Calculated properties

ULi₄O₅ (space group No. 87), Zn_{Li} center
functional: HSE06 hybrid DFT
transition level ε(+/0) measured from the VBM: 2.85 eV
transition level ε(+/0) measured down from the CBM: 1.18 eV

α-Al2O3 (space group R-3c), Mg on Al's site next to N on O's site
functional: PBE0
remark: Mg_Al–N_O(-2) is lower with its parts further apart
transition level ε(−/2−) measured from the VBM: 4.36 eV

h-BN (space group P63/mmc), C on B's site next to N on B's site
functional: r2SCAN meta-GGA
transition level ε(2+/+) measured from the VBM: 0.10 eV
transition level ε(+/0) measured from the VBM: 2.14 eV
transition level ε(0/−) measured from the VBM: 3.88 eV

rutile stannic oxide (space group No. 136), N_{O} center
functional: PBE0
remark: N_O(+4) may not be converged; the host may rearrange around N_O(+4)
transition level ε(4+/0) measured from the VBM: 1.16 eV

tellurantimony (antimony(III) telluride), Te_{Sb} center
functional: r²SCAN+rVV10 with HSE06 band edges
transition level ε(+/−) measured from the VBM: 0.10 eV
transition level ε(+/−) measured down from the CBM: 0.33 eV

orthorhombic Ba2SiO4 (space group Pnma), Cl on O's site, site 4c at 0.19 0.25 0.43
functional: DD-RSH-CAM
remark: further charges may be stable
transition level ε(+/−) measured from the VBM: 6.22 eV
transition level ε(+/−) measured down from the CBM: 1.99 eV

GaP (gallium(III) phosphide), nearest-neighbor V_{P}–Hᵢ pair
functional: r2SCAN meta-GGA
remark: v_P–H_i(-2) can rearrange into a lower defect; v_P–H_i can rearrange into a lower defect
transition level ε(−/2−) measured from the VBM: 1.40 eV

TiZrCa₂Si₂O₁₀ (space group No. 2), Al_{Ti} center
functional: r²SCAN with HSE06 band edges
transition level ε(+/0) measured from the VBM: 0.92 eV
transition level ε(+/0) measured down from the CBM: 4.09 eV
transition level ε(0/−) measured from the VBM: 1.31 eV
transition level ε(0/−) measured down from the CBM: 3.70 eV

GaCdSbS (space group No. 160), In_{Cd} center
functional: HSE06 hybrid DFT
transition level ε(+/0) measured from the VBM: 0.90 eV
transition level ε(+/0) measured down from the CBM: 0.01 eV

HgCdTeSe (space group R3m), La on Hg's site
functional: r²SCAN+rVV10 with HSE06 band edges
transition level ε(+/0) measured from the VBM: 0.40 eV
transition level ε(+/0) measured down from the CBM: 0.00 eV

α-quartz silicon dioxide (space group No. 154), nearest-neighbor Hf_{Si}–V_{Si} pair
functional: HSE06 hybrid DFT
remark: the host may rearrange around Hf_Si–v_Si(-1); Hf_Si–v_Si(-4) can rearrange into a lower defect; Hf_Si–v_Si(-4) has rearranged away from the named sites; Hf_Si–v_Si(-4) may not be converged; Hf_Si–v_Si can rearrange into a lower defect
transition level ε(−/4−) measured from the VBM: 5.90 eV
transition level ε(−/4−) measured down from the CBM: 1.88 eV

AlCuTeSe (space group No. 9), Fe_{Cu} center
functional: r²SCAN with HSE06 band edges
transition level ε(+/0) measured from the VBM: 0.92 eV
transition level ε(+/0) measured down from the CBM: 1.24 eV

Li₆NBr₃ (space group No. 73), V_{N} center, at (0.25, 0.25, 0.25) on the 8b Wyckoff position
functional: r²SCAN with HSE06 band edges
remark: further charges may be stable
transition level ε(3+/+) measured from the VBM: 1.07 eV
transition level ε(3+/+) measured down from the CBM: 2.42 eV

Ti₃O₃N₂ (space group No. 63), O_{N} center
functional: HSE06 hybrid DFT
remark: further charges may be stable
transition level ε(+/0) measured from the VBM: 2.72 eV
transition level ε(+/0) measured down from the CBM: 0.01 eV

tuite (TCP), Hᵢ center
functional: r²SCAN with HSE06 band edges
transition level ε(+/−) measured from the VBM: 4.62 eV
transition level ε(+/−) measured down from the CBM: 2.87 eV

spinel ZnIn2O4 (space group Fd-3m), Li on Zn's site
functional: r²SCAN with HSE06 band edges
remark: further charges may be stable
transition level ε(0/−) measured from the VBM: 0.68 eV
transition level ε(0/−) measured down from the CBM: 2.27 eV